Simulation summary

compound	system	functional	remark	result
non-crystalline In–Ga–Zn oxide with [In]:[Ga]:[Zn] = 10:1:1	O atom (bonded to 2 In and 1 Ga; 2.83 Å from the defect) at an O vacancy holding one H (charge +1; as H on metal; the missing O was bonded to 2 In and 1 Ga; nearest metals Ga at 2.0 Å, In at 2.4 Å, In at 2.7 Å, In at 3.1 Å and In at 3.3 Å)	r²SCAN	not checked against measurements; a learned potential made the glass; without the cell's charged background, about 0.2 eV higher per unit of positive charge; with the core hole its sign may differ	initial-state O 1s binding-energy shift (relative to its element's mean in the defect-free film) -0.08 eV; initial-state O 1s binding-energy shift (relative to the same atom without the defect) 0.03 eV
non-crystalline In–Ga–Zn oxide with [In]:[Ga]:[Zn] = 1:1:2	O atom (bonded to 2 In and 2 Zn; 3.05 Å from the defect) (the higher in shift of 2 such) at an O vacancy (charge 0; the missing O was bonded to 1 In, 1 Ga and 2 Zn; nearest metals In at 1.5 Å, Zn at 2.2 Å, Zn at 2.3 Å, Ga at 2.7 Å and Zn at 3.5 Å)	r²SCAN	not checked against measurements; a learned potential made the glass; with the core hole its sign may differ	initial-state O 1s binding-energy shift (relative to its element's mean in the defect-free film) 0.47 eV; initial-state O 1s binding-energy shift (relative to the same atom without the defect) -0.03 eV
a-InGaZnO₄ model prepared by cooling at 270 K/ps	O atom (bonded to 1 In, 1 Ga and 2 Zn; 3.45 Å from the defect) at an O vacancy holding one H (charge -1; as H on metal; the missing O was bonded to 1 In, 1 Ga and 2 Zn; nearest metals Zn at 1.7 Å, Zn at 1.8 Å, Ga at 1.8 Å, In at 2.6 Å and Zn at 3.3 Å)	r²SCAN	not checked against measurements; a learned potential made the glass; it may ionize in a larger cell; metals trap two of the electrons, and in HSE06 such forms are almost never as stable as charge +1; without the cell's charged background, about 0.2 eV higher per unit of positive charge; with the core hole its sign may differ	initial-state O 1s binding-energy shift (relative to its element's mean in the defect-free film) 0.17 eV; initial-state O 1s binding-energy shift (relative to the same atom without the defect) -0.19 eV
Ga₂O₃ in the amorphous state	O atom (bonded to 3 Ga; 2.88 Å from the defect) at an O vacancy holding one H (charge +1; as H on metal; the missing O was bonded to 3 Ga; nearest metals Ga at 1.8 Å, Ga at 1.8 Å, Ga at 2.6 Å, Ga at 3.1 Å and Ga at 3.4 Å)	r²SCAN	not checked against measurements; a learned potential made the glass; without the cell's charged background, about 0.2 eV higher per unit of positive charge; with the core hole its sign may differ	initial-state O 1s binding-energy shift (relative to its element's mean in the defect-free film) 0.42 eV; initial-state O 1s binding-energy shift (relative to the same atom without the defect) 0.21 eV
amorphous In-Ga oxide (In:Ga = 1:5)	O atom (bonded to 3 Ga; 3.87 Å from the defect) at interstitial H (charge +1; as a hydroxyl; nearest metals In at 2.4 Å, Ga at 2.5 Å, In at 2.6 Å, Ga at 3.0 Å and Ga at 3.4 Å)	r²SCAN	not checked against measurements; a learned potential made the glass; without the cell's charged background, about 0.2 eV higher per unit of positive charge; with the core hole its sign may differ	initial-state O 1s binding-energy shift (relative to its element's mean in the defect-free film) 0.15 eV; initial-state O 1s binding-energy shift (relative to the same atom without the defect) -0.02 eV
amorphous HfO₂ film with TiN(001) top and bottom electrodes	model's only O atom bonded to four Hf and one Ti in the amorphous HfO2 in a stack	PBEsol on r²SCAN geometries	atoms' shifts narrowly missed their lab check; one small model of the interface; the stack has a lower, rebuilt form; the shift's zero is unsure by a few tenths of an eV	initial-state O 1s binding-energy shift (relative to the mean line 3 to 5.5 Å from the metal in the amorphous HfO2) 0.25 eV
non-crystalline Ga-Zn oxide of metal composition Ga:Zn = 1:1	O atom (bonded to 1 Ga and 3 Zn; 2.90 Å from the defect) at an O vacancy holding one H (charge +1; as H on metal; the missing O was bonded to 2 Ga and 2 Zn; nearest metals Ga at 1.8 Å, Zn at 2.0 Å, Ga at 2.5 Å, Zn at 2.7 Å and Zn at 2.9 Å)	r²SCAN	not checked against measurements; a learned potential made the glass; without the cell's charged background, about 0.2 eV higher per unit of positive charge; with the core hole its sign may differ	initial-state O 1s binding-energy shift (relative to its element's mean in the defect-free film) 0.32 eV; initial-state O 1s binding-energy shift (relative to the same atom without the defect) 0.12 eV
non-crystalline In-Zn oxide of metal composition In:Zn = 1:1	O atom (neighbours Zn at 1.93 Å (which has 4 O), Zn at 1.99 Å (4 O), In at 2.10 Å (6 O), In at 2.24 Å (6 O)), quenched, defect-free, sample ID 4	r²SCAN	not checked against measurements; a learned potential made the glass	initial-state O 1s binding-energy shift (relative to its element's mean in the defect-free film) 0.40 eV
amorphous In-Ga-Zn oxide (In:Ga:Zn = 3:1:2)	O atom (bonded to 1 In, 1 Ga and 2 Zn; 3.92 Å from the defect) at interstitial H (charge -1; as a hydroxyl; nearest metals Ga at 2.5 Å, In at 2.8 Å, Zn at 2.8 Å, Zn at 3.2 Å and Ga at 3.3 Å)	r²SCAN	not checked against measurements; a learned potential made the glass; it may ionize in a larger cell; metals trap two of the electrons, and in HSE06 such forms are almost never as stable as charge +1; without the cell's charged background, about 0.2 eV higher per unit of positive charge; with the core hole its sign may differ	initial-state O 1s binding-energy shift (relative to its element's mean in the defect-free film) 0.95 eV; initial-state O 1s binding-energy shift (relative to the same atom without the defect) -0.01 eV
non-crystalline In–Ga–Zn oxide with [In]:[Ga]:[Zn] = 1:3:6	O atom (bonded to 1 Ga and 2 Zn; 3.78 Å from the defect) at interstitial H (charge -1; as a hydroxyl; nearest metals Zn at 2.4 Å, Ga at 2.4 Å, Zn at 2.6 Å, Ga at 2.9 Å and Zn at 3.2 Å)	r²SCAN	not checked against measurements; a learned potential made the glass; it may ionize in a larger cell; metals trap two of the electrons, and in HSE06 such forms are almost never as stable as charge +1; without the cell's charged background, about 0.2 eV higher per unit of positive charge; with the core hole its sign may differ	initial-state O 1s binding-energy shift (relative to its element's mean in the defect-free film) -0.35 eV; initial-state O 1s binding-energy shift (relative to the same atom without the defect) -0.56 eV
non-crystalline Ga-Zn oxide of metal composition Ga:Zn = 1:5	O atom (bonded to 4 Zn; 2.77 Å from the defect) at interstitial H (charge -1; as H on metal; nearest metals Zn at 1.6 Å, Zn at 1.7 Å, Zn at 3.2 Å, Zn at 3.2 Å and Zn at 3.2 Å)	r²SCAN	not checked against measurements; a learned potential made the glass; usually not the lowest form at this charge; without the cell's charged background, about 0.2 eV higher per unit of positive charge; with the core hole its sign may differ	initial-state O 1s binding-energy shift (relative to its element's mean in the defect-free film) 0.28 eV; initial-state O 1s binding-energy shift (relative to the same atom without the defect) -0.35 eV
non-crystalline In-Ga oxide of metal composition In:Ga = 1:1	O atom (neighbours Ga at 1.89 Å (which has 5 O), In at 2.02 Å (6 O), In at 2.19 Å (5 O)), quenched, defect-free, sample ID 1	r²SCAN	not checked against measurements; a learned potential made the glass	initial-state O 1s binding-energy shift (relative to its element's mean in the defect-free film) -0.53 eV